Computed values

crystal  space group  theory  electronic density of states near the Fermi level (within about 0.2 eV) [states/eV per atom]  spin polarization near the Fermi level [%]  highest spin magnetic moment among all atomic sites [μB]
ordered Hf0.5Ti0.5Cl3  Fm-3m, no. 225  DFT (LDA)  0.657  73.63  1.216